yttrium hafnium nitride (Y4HfN5) [I4/m], bromine interstitial defect
functional: DFT (r2SCAN)
change in total magnetic moment of the cell on adding one Br atom: 0.00 μ_B